Calculated properties

When monoclinic Al₂Ti₈C₃NO₂ (Cm) is calculated with HSE06 hybrid DFT (remark: doubtful: it includes the strain energy of another functional's geometry), the Ti₄AlC₂O–Ti₄AlN₂O mixing energy (P6̄m2 endmembers as reference) is -18.33 meV/atom.